Simulation summary

Ag1 P1 Sr2 (R-3m) was studied in HSE06, where its calculated E$_g$^dir equals 1.14 eV and its calculated band gap with SOC equals 1.04 eV.
Y2O2(O2) (C2/m) was studied in HSE06, where its calculated E$_g$^dir equals 5.91 eV.